First-principles data

With DFT (r2SCAN), we obtain for the (0001) surface of Nb5N6 (P63/mcm) a WF of 3.32 eV.
Calculations on the (100) surface of CaVSi2O6 (C2/c) with r2SCAN+U yield a surface energy per unit area of 1.57 J/m².
With DFT (r2SCAN), we obtain for InGa7As8 (F-43m) a calculated band gap of 0.68 eV.
With DFT (r2SCAN), we obtain for MoO3 (R3m) an E_f of -2.05 eV per atom. Experimentally, MoO3 (orthorhombic MoO3 type, Pnma) has a formation enthalpy of -180.3 kcal/mol (298 K).
Calculations on La2SiO2 (I4/mmm) with hybrid DFT (HSE06) yield a HSE06 bulk modulus of 59 GPa, an elastic shear modulus μ at the HSE06 level of 30.6 GPa and an E (HSE06) of 78 GPa.
Calculations on FeRhS4 (P21/c) with DFT (r2SCAN) yield a compression modulus of 135 GPa.
Calculations on scheelite-type SrMoO4 (I41/a) with DFT (r2SCAN) yield a magnetic moment of 0.00 μB per atom.
With DFT (r2SCAN), we obtain for AgAlSnTe4 (I-4) a shear elastic modulus of 14 GPa and a Young's modulus of 37 GPa.
With DFT (r2SCAN), we obtain for the (210) surface of ZrIrSi (Pnma) a WF of 4.37 eV.
With DFT (r2SCAN), we obtain for Ti4NiBi2 (I4/mcm) an E_f of -0.34 eV per atom.
With DFT (r2SCAN), we obtain for V2GeC (P63/mmc) a compression modulus of 196 GPa. Measurements on it find a bulk modulus of 165 GPa (MAX phase).
Calculations on tetragonal Nb4N3 with DFT (PBEsol) yield a compression modulus of 305 GPa.
With DFT (r2SCAN), we obtain for LaNi3Rh2 (P6/mmm) an E_f of -0.26 eV per atom.
Calculations on CoMnN2 (R3m) with DFT (r2SCAN) yield a magnetic moment of 0.00 μB per atom.
Calculations on MgPd8Sn2 (Immm) (double counting: following, bands: pbesol, kelvin: 600) with PBEsol+DMFT at 600 K, paramagnetic yield an Eg (DMFT, paramagnetic) of 0.0 eV, a m*/m_band (DMFT) of 1.01, a linear specific-heat coefficient γ (DMFT, per f.u.) of 6.9 mJ/(mol K²), a maximum persistent local magnetic moment along one axis in the paramagnetic state (DMFT) of 0.01 μB and a maximum instantaneous local moment along a single axis (DMFT) of 0.57 μB.
With hybrid DFT (HSE06), we obtain for ZrS3 (P21/m) a calculated minimum direct band gap of 2.07 eV and a calculated band gap with SOC of 1.93 eV. When ZrS3 (P21/m) is measured, the smallest direct gap is 2.57 eV (ZrSe3 type, single crystal, E perpendicular to b, optical absorption) and the optical gap is 2.2 eV (ZrSe3 type, optical absorption).